Computed values

Crystal	System	Functional	Remark	Result
diamond cubic Si	Rh on a lattice site, charge 0, spin 1/2, about C3v symmetry, nucleus: Si with 1 Rh at 2.34 Å and 3 Si at 2.34 Å, with the most spin	DD-PBE0 on HSE06 geometries	sensitive to the k-mesh; the isotropic part lacks core polarization	²⁹Si isotropic hyperfine coupling constant -66.7 MHz; silicon-29 dipolar hyperfine coupling constant (A∥ − A_iso)/2 -25.7 MHz
gaseous Bi(nPr)Cl2	-	PBE0-D3(BJ)	-	dipole moment μ 4.27 D; energy of the highest-lying occupied molecular orbital -7.38 eV; computed HOMO–LUMO gap 5.55 eV; ZPVE 250.5 kJ/mol; S⦵(298 K) 421 J/(mol K); harmonic ν̃ of the most intense IR band 318 cm-1
pre-reactive complex for MoCl₅ + Si(OH)(OSiH₃)₃ → Mo(OSi(OSiH₃)₃)Cl₄ + HCl (gas phase)	doublet; second reactant: a molecular model of a lone silanol; surface modeled: silica	PW6B95-D3(BJ)//ωB97X-D3(BJ)	not checked against measurements	relative enthalpy ΔH at 298 K (isolated reactants taken as zero) -79.1 kJ/mol
alpha-Si₃N₄	Y-on-Si substitution, 6c Wyckoff site, 4 N neighbors, mean distance 1.74 Å	r²SCAN with HSE06 band edges	this method missed its lab check	lowest stable defect charge state -1 e
(0001) surface of ruthenium carrying 4.0 F per nm² on the terrace	etch step *RuF3 + *F → RuF4(g) (the Ru is an adatom, and takes F from the terrace), simulation cell with a 1.01 nm² cross-section parallel to the surface	r²SCAN+rVV10	not checked against measurements; a higher saddle may lie on the way; the open-shell product is less sure	overall barrier including desorption (largest rise from any state to a later one) 4.46 eV
abstraction reaction RhH(CO)₄ + H → Rh(CO)₄ + H₂ in the gas phase	-	r²SCAN-D4//ωB97X-D3(BJ)	the same calculation in ωB97M-V missed its lab check on activation energies	ΔH‡(298 K) relative to separated reactants on the doublet surface -12.5 kJ/mol
clean Ge(001)-2x1	reaction Si2H6(g) → SiH3* + SiH3* (dissociative adsorption; the two halves go to the two atoms of one dimer) at whichever two nearby dimer atoms give the lowest path (bare Ge and bare Ge), cell cross-section 2.56 nm² parallel to the surface	r²SCAN+rVV10	not checked against measurements	ΔE_ads before reaction (negative if bound) -0.54 eV; reaction energy ΔE, separated reactants → product -1.96 eV
a-InGaZnO₄ at a low density of 5.53 g/cm³	In atom (neighbours O at 2.13, 2.13, 2.17, 2.19, 2.24 and 2.25 Å; nearest metal Ga at 3.10 Å; 5.23 Å from the defect) at an O vacancy (charge +1; the missing O was bonded to 1 In, 1 Ga and 1 Zn; nearest metals In at 2.3 Å, Zn at 2.3 Å, Ga at 2.6 Å, Zn at 3.2 Å and Zn at 3.4 Å)	r²SCAN	not checked against measurements; a learned potential made the glass; it may ionize in a larger cell; this method's Ga and In couplings were 30 to 70% too small in two measured radicals; the isotropic part lacks core polarization	isotropic hyperfine interaction with the indium-115 nucleus 98.6 MHz; weakest principal hyperfine coupling to the indium-115 nucleus 97.9 MHz; ¹¹⁵In hyperfine coupling tensor principal component (intermediate in magnitude) 98.4 MHz; ¹¹⁵In hyperfine interaction along the principal axis of strongest coupling 99.6 MHz
amorphous In-Ga-Zn oxide (In:Ga:Zn = 5:1:3)	Zn atom (bonded to 5 O at 2.01 to 2.14 Å), defect-free, quenched sample 2	r²SCAN with semicore states	such values missed their lab check; a learned potential made the glass	⁶⁷Zn quadrupole coupling constant (C_Q) 17.1 MHz
a-Ga-Zn-O (cation ratio Ga:Zn = 5:1)	O atom (neighbours Ga at 1.85 Å (which has 5 O), Ga at 1.89 Å (5 O), Ga at 1.89 Å (5 O); 3.82 Å from the defect) at an O vacancy holding one H (charge -1; as H on metal; the missing O was bonded to 2 Ga and 1 Zn; nearest metals Ga at 1.2 Å, Ga at 1.8 Å, Zn at 2.5 Å, Ga at 3.3 Å and Ga at 3.3 Å)	r²SCAN	such values missed their lab check; a learned potential made the glass; metals trap two of the electrons, and in HSE06 such forms are almost never as stable as charge +1; the sign means little, as η is near 1	NQCC C_Q for ¹⁷O 3.89 MHz; ηQ 0.93
the gas-phase dissociative electron attachment e⁻ + AsH2(OSiMe3) → AsH(OSiMe3)⁻ + H	-	ωB97M-V//ωB97X-D3(BJ)	not checked against measurements	0 K thermochemical limit for the reaction 1.75 eV
free-standing ZrO₂ slab (parent phase: polar orthorhombic Pca21, orientation: (101), cation layers: 8)	in-plane lattice biaxially strained by +1.5%, c is the polar axis, negative face decorated with H⁺ and positive face with OH⁻, each at 1 per 38 Å²	r²SCAN on r²SCAN+rVV10 geometries	not checked against measurements; sensitive to the arrangement of H	ΔE_vac (P+ surface minus P− surface) 1.47 eV
pair of neutral Ne and Au atoms in vacuum	energetically most favorable electronic state identified	scalar-relativistic r²SCAN	-	E(HOMO) at a distance of 1.2 Å -2.18 eV; E(HOMO) at a distance of 1.3 Å -2.93 eV; E(HOMO) at a distance of 1.4 Å -3.66 eV; E(HOMO) at a distance of 1.5 Å -4.28 eV; E(HOMO) at a distance of 1.6 Å -4.75 eV; E(HOMO) at a distance of 1.8 Å -5.35 eV
AlCl3 adsorbed on bare Mo(110)	coverage 0.89 per nm², intact	rev-vdW-DF2	at best metastable, as a reacted form is lower in r2SCAN+rVV10	shortest adsorbate–surface Al–Mo distance 2.60 angstrom
H-covered Si(001)-2×1, with one As atom just under the site	reaction H* + H* → H2(g) (recombinative desorption) at neighbouring atoms of two dimers in one row (Si-H and Si-H), 2.36 nm² cell	r²SCAN+rVV10	this method missed its lab check on barriers	activation energy 1.64 eV; Ea,rev (from adsorbed products) 0.35 eV
a-SiO₂ with 4.1 surface OH sites per nm²	band of the bend of OH bonded to Si (mixed with the Si-O stretch of OH bonded to Si; motion of the slab's own bonds; the higher in wavenumber of 2 such; 2 modes per cell) at the reacting site before the step O-H* + O-SiCl3* → (O)2SiCl2* + HCl (earlier: SiCl4 binds at O-H and loses Cl as HCl), cell covering 1.5 square nanometres	r²SCAN+rVV10	one small patch, and a learned potential made the glass	fraction of the band's vibrational character from the assigned motion 46 %